We ran HSE06+D3(BJ) on K2ThBr6 (P-31m, trigonal) (-1% [11-20] uniaxial strain) and found that its average volume per atom is 37.6 Å³ per atom.
We ran DFT-PBEsol on Pb$_3$Hf$_2$TiO$_9$ (P3m1) and found that its elastic constant C$_{13}$ is 84.19 GPa, its elastic constant C$_{33}$ is 209.4 GPa, its elastic constant C$_{44}$ is 20.58 GPa, its isotropic Poisson ratio (VRH) is 0.370, its polycrystalline longitudinal elastic wave velocity v$_l$ is 4.488 km/s and its v$_t$ (polycrystal) is 2.036 km/s.
We ran r²SCAN+SOC on Ti2PtN (R-3m) (on the lattice of Ti2RhN) and found that its density of states within about 0.2 eV of the Fermi energy is 0.528 states/eV per atom and its mean Fermi speed is 3.636 10⁵ m/s.
We ran DFT-r2SCAN on TaV$_5$Sn$_6$ (Immm) and found that its E$_f$ is -0.04 eV/atom.